Computed values

r2SCAN+D3(BJ) predicts that Sr<sub>2</sub>Ca<sub>2</sub>IBr<sub>7</sub> (Cm, monoclinic) has a volume per atom of 36.1 Å^3/atom.

EAM (force field) predicts that Co3Al (Fm-3m) (remark: without LO-TO splitting) has a highest-frequency Γ mode without LO–TO splitting of 376 cm⁻¹.

rev-vdW-DF2 predicts that Ag<sub>2</sub>AuCu (P4/mmm, tetragonal) has a density of states N(E) averaged over approximately E<sub>F</sub> ± 0.2 eV of 0.267 states/eV per atom and a Fermi velocity averaged over the Fermi surface of 10.05 10⁵ m/s.

HSE06 hybrid DFT predicts that CsRbGeBr<sub>3</sub>Cl (I4mm, tetragonal) has a highest Γ-point phonon frequency of the simulation cell of 161.1 cm⁻¹.

HSE12s gives TaTi<sub>3</sub>Mo<sub>4</sub> (Pmmm, orthorhombic) a frequency of the lowest Γ-point optical mode (negative values denote imaginary frequencies) of 70.35 cm⁻¹.

HSE06 hybrid DFT gives Ti2InN (R3m) a density of states N(E) averaged over approximately E<sub>F</sub> ± 0.2 eV of 0.415 states/eV per atom and a Fermi velocity averaged over the Fermi surface of 3.835 10⁵ m/s.

Stillinger-Weber (force field) gives Zn<sub>3</sub>SeTe<sub>2</sub> (P3m1, trigonal) an arithmetic mean of the Voigt and Reuss shear moduli of 28.26 GPa, a VRH-averaged elastic modulus E of 74.65 GPa, a C11 of 114.4 GPa, a C12 of 54.13 GPa, a C13 of 45.31 GPa and a C33 of 107.5 GPa.

MACE-MPA-0 (machine-learned potential) predicts that Zr2MoPd (P4/mmm) has a C44 of 41.34 GPa, a ν<sub>VRH</sub> of 0.343, a polycrystalline longitudinal sound velocity of 5.057 km/s, a v<sub>t</sub> (polycrystal) of 2.473 km/s and a Θ<sub>D</sub> (elastic) of 312.4 K.

PET-OMAD-S+D3(BJ) (machine-learned potential) predicts that Zr<sub>2</sub>TiSe<sub>3</sub>H<sub>3</sub>I<sub>3</sub> (Cm, monoclinic) has an incompressibility of 54 GPa.

PET-OMAD-S (machine-learned potential) gives Ti<sub>3</sub>GaB<sub>4</sub> (Pmmm, orthorhombic) an incompressibility of 186 GPa.

rigid-ion Morse (force field) predicts that GeSiO4 (Cmmm) (+1% biaxial strain in the (001) plane) has a ΔE vs. the undeformed cell of 2.506 meV per atom and an average in-plane stress (tensile positive) of 4.408 GPa.

r2SCAN meta-GGA gives HgZnSeS (Cc) a volume per atom of 24.1 Å^3/atom.